amorphous In-Ga-Zn oxide (In:Ga:Zn = 1:1:4), Ga atom (neighbours O at 1.79, 1.87, 1.87 and 1.90 Å; nearest metal Ga at 3.03 Å; 4.38 Å from the defect) at an O vacancy (charge +1; the missing O was bonded to 1 In, 1 Ga and 2 Zn; nearest metals Ga at 1.8 Å, Zn at 2.2 Å, In at 2.5 Å, Zn at 2.6 Å and Zn at 3.2 Å); LAK on r²SCAN geometries (remark: not checked against measurements; a learned potential made the glass; the isotropic part lacks core polarization; this form is never the stable one in HSE06); ⁶⁹Ga Fermi-contact hyperfine constant: 107 MHz; smallest-magnitude principal value of the ⁶⁹Ga hyperfine tensor: 101 MHz; principal ⁶⁹Ga hyperfine coupling constant of intermediate magnitude: 102 MHz; ⁶⁹Ga hyperfine coupling A$_{zz}$ (largest-magnitude principal value): 117 MHz
aqueous Si–Si hydrolysis of the silicon model cluster SiH$_{2}$F–SiH$_{3}$, associative mechanism, in pure water, 3 extra water molecules treated explicitly; ωB97M-V/C-PCM//B3LYP-D4 (remark: this method missed its lab check; the vibrations don't confirm a saddle); largest free energy barrier at 25 °C measured from the reactants or any preceding minimum: 102.8 kJ/mol; log10 of the pseudo-first-order Eyring rate constant per bond in s⁻¹ at 25 °C in pure water: -5.2
incorporated water (one molecule, as H2O or two hydroxyls) in amorphous In-Ga-Zn-O with [In]:[Ga]:[Zn] = 2:1:2, at a site beside a void where it rests at charge 0 as two hydroxyls, with O bonded to In at 2.10 Å, In at 2.12 Å, and O bonded to Zn at 2.06 Å, Zn at 2.16 Å, In at 2.32 Å, Fermi level at the conduction band minimum, against water vapour; DD-PBE0 (remark: a learned potential made the glass; not checked against measurements, and a related check on crystals missed; without dispersion; one site in one model; includes a lasting rearrangement of the glass); E$_{f}$ (q = 0): -1.20 eV
single W adatom on monolayer MoTe$_{2}$; GGA-PBEsol (remark: the same calculation in r2SCAN+rVV10 missed its lab check on barriers; the adatom is metastable, as it's lower once it enters or rearranges the surface; it may sink or react before it hops); surface migration energy by the hopping mechanism, easiest direction: 0.544 eV
non-crystalline In-Zn oxide of metal composition In:Zn = 1:3, Zn atom (neighbours O at 1.96, 1.96, 2.14, 2.25 and 2.45 Å; H at 2.00 Å; nearest metal Zn at 2.74 Å; 2.0 Å from the defect) at interstitial H (charge 0; as H on metal; nearest metals Zn at 1.7 Å, Zn at 2.0 Å, Zn at 2.2 Å, Zn at 2.7 Å and Zn at 2.8 Å); HSE06 on r²SCAN geometries (remark: a learned potential made the glass; the structure isn't a minimum in HSE06; the isotropic part lacks core polarization; this form is never the stable one in HSE06); isotropic ⁶⁷Zn hyperfine coupling constant: -28.2 MHz; principal ⁶⁷Zn HFCC (smallest in magnitude): -24.2 MHz; intermediate-magnitude principal component of the zinc-67 hyperfine interaction: -28.9 MHz; zinc-67 principal hyperfine parameter A of largest magnitude: -31.4 MHz
pristine TiN(100), surface Ti atom (bonded to 5 N, and to Cl of the adsorbate; level with the adsorbate-free surface's top heavy atom) beside the adsorbed product of the step SiMe3Cl → SiMe3* + Cl*, θ = 0.86 nm⁻²; PBEsol ΔSCF on r²SCAN+rVV10 geometries (remark: its lab check passed, but had no case like this; the product may have lower forms); XPS chemical shift of Ti 2p3/2 from the substrate component: 0.35 eV
non-crystalline In-Ga oxide of metal composition In:Ga = 3:1, O atom (bonded to 4 In; 2.48 Å from the defect) at an O vacancy (charge +2; the missing O was bonded to 4 In; nearest metals In at 2.0 Å, In at 2.2 Å, In at 2.3 Å, In at 3.0 Å and Ga at 3.2 Å); LAK on r²SCAN geometries (remark: such values missed their lab check; a learned potential made the glass); ¹⁷O quadrupolar coupling constant C_Q: -2.87 MHz
rutile SnO2 (P42/mnm), Fe on Sn's site, charge +1, 3 unpaired electrons, no free-carrier scattering, 1e20 defects/cm³; r²SCAN + T-matrix and Boltzmann transport (remark: this method missed its lab check on dopants that give free carriers; the defect's scattering is probably a little low; leaves out scattering by the defect's spin or reorientation; the change in the bonds probably reaches beyond the atoms calculated); mode-averaged phonon-defect scattering rate at 1.5 THz with only the interatomic force constants (IFCs) perturbed: 0.33 ns⁻¹; mode-averaged phonon-defect scattering rate at 2 THz with only the interatomic force constants (IFCs) perturbed: 1.2 ns⁻¹; mode-averaged phonon-defect scattering rate at 3 THz with only the interatomic force constants (IFCs) perturbed: 25 ns⁻¹; mode-averaged phonon-defect scattering rate at 4 THz with only the interatomic force constants (IFCs) perturbed: 49 ns⁻¹; mode-averaged phonon-defect scattering rate at 6 THz with only the interatomic force constants (IFCs) perturbed: 57 ns⁻¹; mode-averaged phonon-defect scattering rate at 8 THz with only the interatomic force constants (IFCs) perturbed: 96 ns⁻¹
cyclopentadienyl overlayer on NbSi$_{2}$(10$\bar{1}$2) (Si-terminated), in-plane cell area 1.53 nm²; rev-vdW-DF2 (remark: the surface itself rearranges); electron work function at a surface coverage of 5.2 nm⁻²: 4.04 eV; average net Bader charge on each adsorbate at 5.2 nm^-2: -0.74 e; electron work function at a surface coverage of 5.9 nm⁻²: 3.95 eV; average net Bader charge on each adsorbate at 5.9 nm^-2: -0.85 e
θ-alumina (C2/m, #12), aluminum–oxygen divacancy, charge +1, spin 1, on the Al site with 4 O at a mean 1.77 Å and the O site with 3 Al at a mean 1.83 Å, about C1 symmetry, nucleus: Al with 4 O at 1.75 to 1.79 Å, 3.41 Å from the atom with the most spin; HSE (remark: the isotropic part lacks core polarization); isotropic component of the aluminum-27 hyperfine interaction: -7.98 MHz; b(²⁷Al) = (A$_{∥}$ − A$_{iso}$)/2: -0.34 MHz
SiClF$_{2}$* → SiClF* + F* on Co/Si-terminated CoSi(100); r²SCAN+rVV10//rev-vdW-DF2 (remark: the same calculation in rev-vdW-DF2 missed its lab check; no saddle was found on the path; the slab's lower magnetic state isn't used); ΔE$_{max}$ of the proposed path vs. adsorbed reactant: 0.52 eV
4H-SiC(0001), with one H on each top Si atom, O atom (in OH; bonded to H, and to Si of the surface; donating an H bond to O) of reacted H2O2 (split into OH (with H from the slab, on Si) and H2O (with no bond to the surface)), coverage 1.02 per nm²; PBEsol ΔSCF on r²SCAN+rVV10 geometries (remark: not checked against measurements; other products may be lower); O 1s XPS chemical shift vs. O bonded to both H and O in the free H$_{2}$O$_{2}$ molecule: -4.41 eV
conversion of surface-bound cyclo[C(CHC)CH(O)CCHCHCH] to cyclo[C(CHC)CCHCHCCH(O)] by O adatoms, with OH* as co-product, on Ru(10$\bar{1}$5); harmonic transition-state theory on optB88-vdW//rev-vdW-DF2 (remark: the same calculation in rev-vdW-DF2 missed its lab check on barriers); common logarithm of the rate constant of the forward reaction in s⁻¹ per site, at 200 °C and unit coverages: -4.9; common logarithm of the rate constant of the forward reaction in s⁻¹ per site, at 300 °C and unit coverages: -1.8; common logarithm of the rate constant of the forward reaction in s⁻¹ per site, at 400 °C and unit coverages: 0.4; base-10 logarithm of the per-site reverse rate constant in s⁻¹ at 300 °C and unit coverages: 2.3
non-crystalline Ga-Zn oxide of metal composition Ga:Zn = 2:1, Ga atom (bonded to 5 O; 3.58 Å from the defect) at interstitial H (charge -1; as H on metal; nearest metals Ga at 1.6 Å, Ga at 1.9 Å, Ga at 2.6 Å, Zn at 2.7 Å and Zn at 3.2 Å); r²SCAN (remark: not checked against measurements; a learned potential made the glass; usually not the lowest form at this charge; without the cell's charged background, about 0.2 eV higher per unit of positive charge; with the core hole its sign may differ); ΔE$_{B}$(Ga 1s, initial state) with respect to the pristine-film Ga average: 0.26 eV; initial-state Ga 1s core-level shift (CLS) from the same atom's binding energy in the pristine structure: -0.04 eV
electron-impact cracking of Si(O)H(OH) gas to SiO(OH)⁺ + H + 2e⁻; r²SCAN-D4//ωB97X-D3(BJ) (remark: not checked against measurements); 0 K thermochemical threshold energy: 12.83 eV
zinc-blende SiGe (F$\bar{4}$3m, #216), defect pair of phosphorus at the silicon position and a hydrogen interstitial defect, an ordered alloy, charge +1, spin 1/2, about C3v symmetry, nucleus: Si with 4 Ge at 2.39 to 2.40 Å, 5.79 Å from the atom with the most spin, mean of 3 alike; HSE (remark: this charge is never the stable one; the isotropic part lacks core polarization); Si-29 contact hyperfine constant: -22.9 MHz; ²⁹Si anisotropic HFCC A$_{aniso}$ (A∥ = A$_{iso}$ + 2A_aniso): -2.22 MHz
the transition state in the aqueous cleavage of the Ga-O bond of Ga(OH)2(H2O)-OGa(OH)2(H2O) (a cluster model of Ga2O3) by water, 3 further explicit waters, in pure water, hydrolysis; at this point: Ga-O breaks; B3LYP-D4/C-PCM; Ga(central)–O(leaving) bond length: 2.584 angstrom; imaginary frequency magnitude: 131 cm⁻¹
non-crystalline silicon oxycarbide containing 9 atom % C but no H (simulation cell Si$_{42}$C$_{10}$O$_{64}$), one CH4 molecule, TS geometry, bottleneck site of one supercell, within a ring formed by 10 Si, 1 C and 9 O atoms, centred 2.34 Å from the closest atom of the undistorted network, shortest contact H···O = 2.04 Å; r²SCAN+rVV10 (remark: the glass is a bond-switching model); net charge of the molecule from Bader analysis: 0.03 e; greatest distance between bonded atoms of the molecule: 1.088 angstrom; largest single-atom displacement of the glass network: 0.30 angstrom; glass deformation energy E$_{def}$: 0.47 eV
wurtzite GaN with Zn on 16.7% of the cation sites and Zr on 16.7% of the cation sites, (0001) film at -2% biaxial strain, one quasi-random Ga32Zn8Zr8N48 cell; r²SCAN+rVV10 (remark: not checked against measurements); longitudinal acoustic velocity along c (open circuit): 7.27 km/s
gas-phase reaction SeBr2 + NH3 → SeBr(NH2) + HBr; r²SCAN-D4//PBE0-D3(BJ) (remark: not checked against measurements; the saddle lies below the separated products; the barrier from the reactants' complex may be much higher); ΔH^‡ at 298 K for one step, referenced to isolated reactants: 15.0 kJ/mol
amorphous In-Ga-Zn oxide (In:Ga:Zn = 10:1:1), O atom (bonded to 3 In and 1 Zn; 3.48 Å from the defect) at interstitial H (charge -1; as a hydroxyl; nearest metals In at 2.6 Å, In at 2.6 Å, In at 2.6 Å, In at 2.7 Å and In at 3.4 Å); r²SCAN (remark: such values missed their lab check; a learned potential made the glass; it may ionize in a larger cell; metals trap two of the electrons, and in HSE06 such forms are almost never as stable as charge +1); ¹⁷O quadrupolar coupling constant C_Q: 1.85 MHz; η$_{Q}$: 0.44
zinc oxide, defect pair of copper at the zinc position and nitrogen at the oxygen position, charge 0, spin 1, about C1 symmetry, nucleus: O with 3 Zn at 1.96 to 1.97 Å and 1 Cu at 2.02 Å, 2.02 Å from the atom with the most spin, mean of 2 alike; HSE; smallest-magnitude principal value of the ¹⁷O hyperfine tensor: -3.22 MHz; ¹⁷O principal hyperfine coupling constant (middle by magnitude): -4.57 MHz; ¹⁷O A-tensor eigenvalue of largest magnitude: -17.6 MHz; core-polarisation term of the isotropic ¹⁷O HFCC: 3.75 MHz
V_O + H + F near the a-SiO$_{2}$/a-InGaZnO$_{4}$ interface (model 2), distance from interface 1 into the amorphous SiO$_{2}$: 1.7 Å; r²SCAN (remark: one site in one model; not checked against measurements); binding energy (positive if bound) relative to a free H atom and a free F atom (charge 0 before and after): 9.32 eV; binding energy (positive if bound) relative to a free H atom and a free F atom (Fermi level at the CBM of amorphous InGaZnO4): 9.32 eV
the gas-phase oxidative addition Ni(PF3)3 + Si2H6 → Ni(SiH3)2(PF3)3; ωB97X-D3(BJ); product-state d_Si–Si of the scissile bond after cleavage: 4.58 angstrom; Mayer bond order of the broken Si–Si bond in the product: 0.07; Ni-Si distance (shorter new bond in the product): 2.28 Å; Ni-Si Mayer bond order (shorter new bond in the product): 0.74; Ni-Si distance (longer new bond in the product): 2.29 Å; Ni-Si Mayer bond order (longer new bond in the product): 0.73
clean, 2×1-reconstructed (001) face of silicon, band of the scissor of SiH2 bonded to two Si (one mode per cell) at the reacting site after the step SiH2(g) → SiH2* (at the two atoms of one dimer (bare Si and bare Si)), in-plane cell area of 2.4 nm²; r²SCAN+rVV10 (remark: not checked against measurements; this method's intensities are noisy on Si and Ge, and weak ones by twofold or more; the product may have lower forms); out-of-plane IR intensity per cell: 61 km/mol
W(CH$_{3}$)$_{5}$* fragmentation step giving W(CH$_{3}$)$_{4}$* + CH$_{3}$* on an W(110) slab; RPBE//rev-vdW-DF2 (remark: this method puts whole depositions too far uphill); reaction energy for separately adsorbed reactants and products: -0.68 eV
amorphous In-Ga-Zn oxide (In:Ga:Zn = 4:1:1), O atom (bonded to 2 In and 1 Zn at 2.05 to 2.12 Å), defect-free, quenched sample 4; r²SCAN (remark: such values missed their lab check; a learned potential made the glass); ¹⁷O quadrupolar coupling constant C_Q: 4.52 MHz; η$_{Q}$: 0.29
bare bixbyite-type In$_{2}$O$_{3}$(111), ligand transfer O* + SF4 → O-SF3* + F*, which hands F to a top In atom (originally bonded to 5 O), surface area of 1.78 nm² per cell; HSE06-D3(BJ)//r²SCAN+rVV10 (remark: not checked against measurements; a lower path may exist; other bonds change too; the ligand ends on another atom); reverse activation energy: 1.89 eV
Si dangling bond (two O neighbors and one Si neighbor) near the interface between SiO$_{2}$ and Si$_{0.75}$Ge$_{0.25}$(110) pseudomorphically strained to Si, 1.4 Å into the amorphous SiO2 from interface 1, total charge 0, reaction: Si• + H2 → Si-H + H; r²SCAN+rVV10 + transition-state theory with a kT/h prefactor (remark: one path at one site in one model; the released atom ends up bonded, not free; the same calculation in HSE06 missed its lab check); log10(k$_{f}$/s⁻¹) with zero-point energy correction at 125 °C: 3.5; log10(k$_{f}$/s⁻¹) with zero-point energy correction at 400 °C: 7.6; log10(k$_{rev}$/s⁻¹) with zero-point energy correction at 125 °C: 4.1; log10(k$_{rev}$/s⁻¹) with zero-point energy correction at 400 °C: 7.9
tungsten disilicide (I4/mmm, #139), free-standing [100] NW (diameter 0.46 nm), W$_{2}$Si$_{2}$ per period, 4 atoms in total; PBEsol + non-self-consistent spin-orbit coupling on rescaled r²SCAN geometries (remark: the relaxation wasn't fully converged; functionals differ widely on its moments; run without spin, though it may be magnetic); g(E$_{F}$), electronic density of states per atom at the Fermi level: 0.724 states/(eV atom)
monoclinic (P21/c) Hf0.5Zr0.5O2 with Al on 6.25% of the cation sites and compensating vacancies on 1.56% of the O sites, clamped to the polar phase's (001) plane at -3% biaxial strain, in its own lowest orientation, one quasi-random Hf15Zr15Al2O63 cell; r²SCAN+rVV10; ECN of O: 3.3; d$_{mean}$(O), bond length: 2.088 angstrom
gas-phase dissociative ionization e⁻ + HfF(NMe2)3 → HfF(NMe2)2 + NMe2⁺ + 2 e⁻; r²SCAN-D4//ωB97X-D3(BJ) (remark: not checked against measurements; a ground state's spin is unsure; the ion is taken intact, though it has a lower isomer); 0 K thermochemical threshold energy: 12.44 eV